Simulation summary

1. cluster of 6 Mg atoms on the bare MgO(100) surface, lowest-energy isomer identified, without surface reaction: HSE06+D3(BJ)//r²SCAN+rVV10 (remark: the same calculation in r2SCAN+rVV10 missed its lab check; a larger cell may hold a lower, longer shape) average adatom–adatom binding energy per atom of the cluster, isolated-adatom reference (positive = attractive) 0.36 eV, cluster binding energy per atom with respect to atoms in vacuum (> 0 if bound) 0.98 eV, splitting energy into 4-atom + 2-atom adsorbed clusters 1.24 eV
2. Ru at the Rh(111)/3C-SiC(111) coincidence interface with Si-terminated SiC, solute coverage 1 atom per 0.75 nm², 4:3 coincidence cell, 30° rotation, SiC strained 0.7% and 0.7%: DFT-PBEsol (remark: not checked against measurements; an idealized interface, with no sites tried inside the SiC) ΔE_seg for the most stable segregation site, bulk Rh substitutional reference (negative = attractive) 0.00 eV
3. H3O⁺-assisted cleavage of the Si–O bond by HF in water for the Si(OH)3-OSi(OSiH3)3 cluster model of SiO2, associative mechanism, 3 additional explicit waters, preformed etchant complex at 1 mol/L: PBE0-D3(BJ)/SMD//B3LYP-D4 (remark: this method missed its lab check) activation free energy at 25 °C (largest rise from the reactants or any earlier minimum) 61.9 kJ mol⁻¹, per-bond log10 TST rate (rate in s⁻¹) for 1 M preassociated etchant at T = 25 °C 1.9
4. beta-SiC, S–vacancy pair moving on the Si sublattice, path: the lowest for long-range travel, charge +1: DFT-r2SCAN (remark: a rival form or path lies close; not checked against measurements) diffusion barrier at -1.5% volume change under isotropic (hydrostatic) strain 5.783 eV, diffusion barrier at +1.5% volume change under isotropic (hydrostatic) strain 5.465 eV, Em at -2% biaxial (001) in-plane strain, most favourable orientation 5.542 eV, Em at +2% biaxial (001) in-plane strain, most favourable orientation 5.111 eV, lowest migration barrier over all orientations with uniaxial stress along [110] giving -1% strain 5.695 eV, lowest migration barrier over all orientations with uniaxial stress along [110] giving +1% strain 5.556 eV
5. gaseous [ZnCl2]2, name: zinc dichloride dimer: G0W0@ωB97X-D3(BJ)//ωB97X-D3(BJ) (remark: not checked against measurements) binding energy of occupied level 2 counted down from the HOMO, degenerate levels counted once 11.7 eV, binding energy of occupied level 3 counted down from the HOMO, degenerate levels counted once 12.4 eV, binding energy of occupied level 4 counted down from the HOMO, degenerate levels counted once 12.8 eV, binding energy of occupied level 5 counted down from the HOMO, degenerate levels counted once 13.0 eV, binding energy of occupied level 6 counted down from the HOMO, degenerate levels counted once 13.4 eV, binding energy of occupied level 7 counted down from the HOMO, degenerate levels counted once 13.8 eV
6. wurtzite AlN [P63mc, No. 186], Sb on the N site, charge +3, spin 3/2, about C3v symmetry, nucleus: Al with 4 N at 1.85 to 1.91 Å, 4.93 Å from the atom with the most spin, mean of 6 alike: DD-PBE0 on HSE06 geometries (remark: the ground state is unsure; the isotropic part lacks core polarization) isotropic component of the aluminum-27 hyperfine interaction 2.10 MHz, ²⁷Al anisotropic hyperfine constant b (A∥ = a + 2b) 0.69 MHz
7. theta-Al2O3 [C2/m, No. 12], N on the O site next to a missing Al atom, charge -3, spin 1/2, on the Al site with 4 O at a mean 1.77 Å and the O site with 3 Al at a mean 1.83 Å, about Cs symmetry, nucleus: Al with 4 O at 1.76 to 1.83 Å, 2.47 Å from the atom with the most spin, mean of 2 alike: r²SCAN on HSE06 geometries ²⁷Al quadrupolar coupling constant -9.25 MHz, integrated spin magnetization in the atom's Voronoi volume -0.005 electrons
8. (101)-oriented alpha-cristobalite SiO2 with 4.9 Q3 Si-OH surface sites per nm², band of the Hf-O stretch of O bonded to Hf and Zn (mixed with the Zn-O stretch of O bonded to Hf and Zn; Si-O stretch of OH bonded to Si; one mode per cell) at the reacting site after the step Zn-O-H* + HfCl4 → Zn-O-HfCl3* + HCl (earlier: ZnMe2 binds at O-H and loses Me as CH4, then H2O replaces the grafted group's Me with OH, releasing CH4), 1.6 nm² surface cell: DFT-PBEsol (remark: not checked against measurements; the product may have lower forms) per-cell infrared absorption intensity for light polarized normal to the surface 53 km/mol
9. F-terminated Si(100)-(2×1) (one F per dimer atom), one impact of a neutral 25 eV Ne atom, 0° incidence, line of flight 1.31 Å from Si located 2.5 Å under the top and 0.63 Å from Si located 3.9 Å under the top, surface temperature 0 K, at the frame of greatest force on the projectile: RPBE on r²SCAN geometries (remark: not checked against measurements; one trajectory, not a mean) potential energy referenced to the undisturbed surface and a distant projectile 14.81 eV
10. initially clean Al(111) surface with Cl at a coverage of 14.5 × 10¹⁴ cm⁻², recoil ejection of Al2Cl6 from the surface, kick along the outward normal to the group Al2Cl6 as a whole, which has 1 Al-Cl bond to the surface and whose Al lies 1.21 Å below the highest atom, 0.83 nm² cell at 0 K, one trajectory after a recoil of 4.544 eV, the departing fragment being the kicked atoms with any ligands that hung on them, less any that have broken away: r²SCAN molecular dynamics (remark: the fragment may still share charge with the slab where its flight was stopped) Δz_frag at t = 268.88 fs 3.54 angstrom, Δz_frag at t = 315.63 fs 4.01 angstrom, Δz_frag at t = 366.27 fs 4.51 angstrom
11. gaseous TeH(NiPr2), name: (diisopropylamido)hydridotellurium: ωB97M-V//ωB97X-D3(BJ) (remark: not checked against measurements) vertical IP 8.04 eV, AEA (anion consists of loosely bound fragments) 0.80 eV, VDE (anion optimizes to a loose complex of fragments) 2.29 eV
12. indium gallium oxide (amorphous, 2 In per 1 Ga), O atom (bonded to 3 In at 2.06 to 2.28 Å), non-defective cell, melt-quench realization 3: r²SCAN with semicore states (remark: such values missed their lab check; a learned potential made the glass) ¹⁷O quadrupole coupling constant (C_Q) 6.39 MHz
13. a free-standing (110) film of 4 cation layers cut from non-polar orthorhombic (Pbcn) ZrO2, indexed on a 5.0 × 5.6 × 5.2 Å cell, with 3 H2O taken up on each face per 39 Å² cell: LDA on r²SCAN+rVV10 geometries (remark: the same calculation in r2SCAN+rVV10 missed its lab check; the Pbcn crystal isn't quite a minimum; the bare film is only metastable; it may have no barrier to the lower form; only metastable) binding energy per adsorbed H2O relative to the pristine film (negative for favorable binding) -1.710 eV
14. (0001) face of beta-Si3N4 bearing 6.0 OH and 6.0 NH species per square nanometre, Ga atom (bonded to 3 C, and to O of the surface) of intact adsorbed GaMe3, coverage = 0.67/nm2: r²SCAN on r²SCAN+rVV10 geometries (remark: the surface is metastable, as it has a lower form) Bader charge on Ga in the ground state 1.33 e, Bader charge of Ga with the core hole (hole charge included) 1.62 e, change in adsorbate Bader electron population from the ground state to the core-hole state (overestimates electron transfer) 0.11
15. indium zinc oxide (amorphous, 1 In per 5 Zn), O atom (neighbours Zn at 1.95 Å (which has 4 O), Zn at 1.95 Å (4 O), Zn at 2.03 Å (5 O), Zn at 2.29 Å (4 O); 3.33 Å from the defect) at an O vacancy holding one H (charge +1; as H on metal; the missing O was bonded to 1 In and 3 Zn; nearest metals Zn at 2.1 Å, Zn at 2.2 Å, Zn at 2.4 Å, In at 2.4 Å and Zn at 3.1 Å): LAK on r²SCAN geometries (remark: such values missed their lab check; a learned potential made the glass) ¹⁷O quadrupole coupling constant (C_Q) -3.43 MHz, electric field gradient asymmetry parameter 0.66
16. MgZnSe2 [P-4m2], Mo on Zn's site, an ordered alloy: DFT-HSE06 ZPL position for hole capture by a center of charge 0 1.64 eV, reorganization energy for hole capture by the q = 0 defect 0.42 eV, mean energy of the phonons coupled to hole capture by a centre of charge 0 26 meV, Huang–Rhys factor S (lower bound, hole capture, q = 0) 15.9, classical activation barrier to radiationless hole capture at a centre of charge 0 0.89 eV, vertical emission energy for radiative hole capture by the 0 state 1.22 eV
17. Cu adatom on pseudomorphic 2 ML Ru/Pt(111): transition-state theory on r²SCAN+rVV10 (remark: not checked against measurements; the added element's arrangement is assumed; only a scale, as the barrier is under 3 kT) surface-diffusion hop rate per path, lowest-barrier direction, 250 °C 1.3e+11 s⁻¹, surface-diffusion hop rate per path, lowest-barrier direction, 400 °C 2.4e+11 s⁻¹
18. amorphous In-Ga-Zn-O (In:Ga:Zn = 1:4:1), Ga atom (bonded to 5 O; 3.84 Å from the defect) at an O vacancy (charge +2; the missing O was bonded to 1 In, 2 Ga and 1 Zn; nearest metals In at 2.4 Å, Ga at 2.5 Å, Zn at 2.7 Å, Ga at 2.8 Å and Zn at 3.2 Å): HSE06 on r²SCAN geometries (remark: such values missed their lab check; a learned potential made the glass; includes a lasting rearrangement of the glass) gallium-71 quadrupolar coupling C_Q -21.0 MHz
19. gas-phase ligand-exchange reaction SiH(CH2CH3)(CH3)2 + Zn(C2H5)2 → SiH(CH2CH3)2(CH3) + Zn(C2H5)(CH3): PBE0-D3(BJ)//ωB97X-D3(BJ) (remark: not checked against measurements) 298 K reaction enthalpy -9.4 kJ mol⁻¹
20. heavily doped InSb (F-43m) with 3.12% substitution of Sb by Sn ([Sn] = 4.5×10²⁰ cm⁻³), periodically repeated neutral impurity, at the pure host's r2SCAN+rVV10 lattice constants, SOC not included: TASK on r²SCAN geometries (remark: not checked against measurements) number of valence-band holes per acceptor 1
21. amorphous Ga-Zn oxide (Ga:Zn = 1:1), O atom (neighbours Ga at 1.82 Å (which has 4 O), Ga at 1.93 Å (5 O), Zn at 1.97 Å (4 O)), defect-free, quenched sample 6, 1 eV broadening, energy scale calibrated to ZnO's measured peak: LAK with a full core hole on r²SCAN geometries (remark: such values missed their lab check; a learned potential made the glass) oxygen K-edge XAS onset (0.25 Mb cross-section threshold) 532.25 eV, intensity-weighted mean energy of the O K-edge absorption (528–548 eV) 538.89 eV, O K-edge XAS peak position (1st of 4 peaks) 534.2 eV, energy of the 2nd of 4 maxima in the oxygen K-edge X-ray absorption spectrum 536.1 eV, position of the 3rd of 4 oxygen K-edge X-ray absorption peaks 538.6 eV, 4th peak energy in O K-XANES (of 4 peaks) 543.0 eV
22. gallium zinc oxide (amorphous, 2 Ga per 1 Zn), H atom (neighbours Ga at 1.54 Å (which has 4 O); nearest O at 2.58 and 2.59 Å) at an O vacancy with one H 2.6 Å away (charge -1; as H on metal; the missing O was bonded to 3 Ga; the metals nearest to the vacant site are Ga at 1.4 Å, Ga at 1.6 Å, Ga at 2.2 Å, Ga at 3.4 Å and Zn at 3.4 Å): DFT-r2SCAN (remark: such values missed their lab check, which had only other elements; a learned potential made the glass; metals trap two of the electrons) C_Q(²H) 0.077 MHz, electric field gradient asymmetry parameter 0.01
23. a single Mo adatom on graphene under 3% of biaxial tension: r²SCAN+rVV10 (remark: functionals disagree on its spin) distance to the closest C atom at the transition state for the easiest surface hop 2.39 angstrom, perpendicular height at the transition state for the most favourable hop, referenced to the clean surface's highest atom 2.43 angstrom, net Bader charge at the saddle point of the lowest-energy hopping path 0.38 e, unsigned Hirshfeld spin moment of the adatom in the transition state for the easiest hop 5.15 Bohr magnetons
24. Ti(C6H6)2(ads) on TiSi2(111) (C54 phase, Si termination) with a precoverage of 8.8 Si/nm², supercell area of 1.82 nm²: rev-vdW-DF2 (remark: this method missed its lab check on clean surfaces; the search may have missed a lower arrangement of the layer) adsorption energy E_ads (negative = bound) -2.01 eV, shift in adsorption energy vs. the clean surface (positive if weaker) -0.95 eV
25. clean β-Mo2N(001) slab, ordered monolayer of the thiol C6H6S (R-SH → RS* + ½ H2, R = phenyl), 3.69 molecules/nm², 2 per cell: BEEF-vdW on rev-vdW-DF2 geometries (remark: this kind of calculation missed its lab check; r2SCAN+rVV10's magnetism here may be an artefact; such changes were mostly too negative; a ring has leant over, and binds through its carbons) work function difference (coated minus uncoated) -0.72 eV
26. oxygen vacancy close to the interface between amorphous SiO2 and (-201) β-Ga2O3, 0.4 Å into the amorphous SiO2 from interface 1, total charge +2, reaction: H in the O vacancy + H on a nearby anion → the vacancy + H2: DFT-r2SCAN (remark: one path at one site in one model; an end point may not be fully relaxed; more than one step, with one saddle converged; the products have a lower arrangement; not checked against measurements) barrier height for the reverse reaction 1.06 eV
27. perovskite SrSnO3, (001) film at 0% biaxial strain, space group Pnma, pseudocubic axes a ≤ b: r²SCAN+rVV10 (remark: this method missed its lab check; r2SCAN+rVV10 missed a lab check of how strain shifts anatase's soft mode) Δε_soft/ε_ion along a 0.24, soft-mode fraction of the ionic dielectric constant along c 0.23
28. antipolar Pbca-HfO2 with 3.12% of the host cations replaced by silicon and 3.12% by cerium, fully relaxed, single Hf30SiCeO64 SQS: DFT (LDA) (remark: not checked against measurements) energy difference from the polar Pca2_1 phase, E − E(Pca2_1) -2.8 meV per formula unit
29. wurtzite GaN with Zn on 6.25% of the cation sites and W on 2.08% of the cation sites, stress-free, one quasi-random Ga44Zn3WN48 cell, uniform polarization reversal through the layered hexagonal structure: DFT (LDA) (remark: the same calculation in r2SCAN+rVV10 missed its lab check; real films switch at far lower fields) intrinsic coercive field for forward switching, from the steepest slope of the energy path 35.5 MV/cm, backward intrinsic coercive field (maximum-slope estimate from the switching path) 36.6 MV/cm
30. reaction IrCl(CO)3* → IrCl(CO)2* + CO* on Si-terminated IrSi(011) (axes b < a < c) precovered with 7.6 I per nm², supercell area of 1.57 nm²: harmonic transition-state theory on RPBE//rev-vdW-DF2 (remark: no saddle was found on the path; may be too fast, as any rise to the separated fragments isn't counted; the reactant is unbound in this method, so this means little) base-10 logarithm of the forward reaction rate constant in s⁻¹ at 200 °C 7.7, base-10 logarithm of the forward reaction rate constant in s⁻¹ at 300 °C 9.1, base-10 logarithm of the forward reaction rate constant in s⁻¹ at 400 °C 10.1
31. rutile GeO2, N on the O site next to N on the O site, lowest-energy configuration for each charge state: DFT-HSE06 (remark: the supercell may bias an open shell's anisotropy; not checked against measurements) linear strain dependence of the formation energy under in-plane biaxial tension on (001), defect charge -1, Fermi level pinned at the valence band edge -94 meV/%, strain sensitivity of the defect formation energy under [100] uniaxial tensile stress, signed minimum over orientations (q = -1, Fermi level at VBM) -30 meV/%, strain coefficient of the formation energy (tension positive) for uniaxial loading along [100] with free lateral relaxation, most positive over orientations, charge -1, Fermi level at EV -22 meV/%
32. beta-Ga2O3, Mg on the Ga site next to S on the O site, charge 0, spin 1/2, on the O site with 3 Ga at a mean 1.91 Å and the Ga site with 6 O at a mean 2.00 Å, about C1 symmetry, nucleus: O with 3 Ga at 1.88 to 2.04 Å, 2.49 Å from the atom with the most spin: DFT-HSE06 (remark: this charge is never the stable one) ¹⁷O A_iso -90.1 MHz, anisotropic ¹⁷O hyperfine coupling constant b (A∥ = a + 2b) -43.2 MHz, oxygen-17 quadrupole coupling constant (QCC) 3.75 MHz, asymmetry parameter η 0.60, integrated spin magnetization in the atom's Voronoi volume 0.261 electrons, s-projected spin magnetization within the atom's PAW sphere 0.012 electrons